formula, space group, case, method, remark, result
Ti4O4TeS3, "I4mm, #107", -, r²SCAN+D3(BJ), -, V/N 14.7 Å³/atom
MAX-phase GaTa2C, -, +0.75% axial strain in the [1-100] direction, MACE-MPA-0 (machine-learned potential), -, V/N 14.5 Å³/atom
magnesium sulfide, "P63mc, #186", initially P63mc, DFT-HSE06, -, calculated min. direct gap 4.534 eV
Hf2Ta3Bi4, Cm, -, DFT-r2SCAN, -, electronic density of states near the Fermi level (within about 0.2 eV) 0.575 states/eV per atom
α-quartz silica, -, shear strain of +3.6% between the [11-20] and [0001] directions, DFT (LDA), -, ΔE vs. the undeformed cell 2.594 meV/atom; σ_shear 1.880 GPa
TlNbOBr4, C2, "+1.6% biaxial strain in the (010) plane, other dimensions held", rev-vdW-DF2, -, directional harmonic mean hole mass ⟨1/mh*⟩⁻¹ 0.587 m0; ΔE vs. the undeformed cell 1.411 meV/atom; mean in-plane stress σ∥ (positive = tensile) 0.589 GPa
Li2InNaRb4Te4, "I-42m, #121", -, WC, -, me* 0.49 m0
CdMg3CsP3, "Pmm2, #25", at the lattice parameters of CsMg3CdAs3, SCAN0, -, calculated min. direct gap 2.905 eV
GaInNb4C2, "P-6m2, #187", -, PET-MAD-S 1.6 (machine-learned potential), -, E_f -0.59 eV per atom
CrCsS2, "Immm, #71", -, DFT-r2SCAN, -, net spin moment 0.75 μB per atom
PdPtCoSi3, "P4mm, #99", at a pressure of 10 GPa, DFT-PBEsol, -, V/N 12.2 Å³/atom
W3S2Se2Te2, "P3m1, #156", biaxially strained by -1% in the (0001) plane, r²SCAN+D3(BJ), -, cell length a 3.289 angstrom; unit cell dimension c 20.55 angstrom; calculated density 8.876 g/cm3; average nearest-neighbor distance ⟨dNN⟩ 2.550 angstrom; distance from tungsten to the closest atom in its first coordination shell 2.433 angstrom; longest W bond length in the first coordination shell 2.689 angstrom
CoNiV2P4, P-3m1, -, DFT-r2SCAN, -, electronic density of states near the Fermi level (within about 0.2 eV) 0.516 states/eV per atom
In7Te, "Fm-3m, #225", "+1.6% strain along [111], no Poisson relaxation", DFT-PBEsol, "doubtful: the k-mesh, or the interpolation on it, may be too coarse", electronic density of states near the Fermi level (within about 0.2 eV) 0.384 states/eV per atom
Ca5BaO6, "C2/m, #12", at the lattice parameters of BaSr5O6, DFT-HSE06, -, me* 0.36 m0
RuTiAs, "P-62m, #189", -, PBEsol+SOC, -, electronic density of states near the Fermi level (within about 0.2 eV) 0.771 states/eV per atom